Computed values

crystal  space group  theory  result
MgMnVF6  P42nm  r2SCAN+U  shear modulus 36.0 GPa; Young's modulus 96.6 GPa; Poisson ratio 0.34; density 3.71 g/cm³; hydrostatic bulk modulus 102 GPa; universal anisotropy index 2.5
NbVCo2Sn2  Pm  r²SCAN  electron mass (at 2° from the normal to the ab plane) 0.44 m_e; electron mass (along b) 0.76 m_e; electron mass (at 2° from a) 0.85 m_e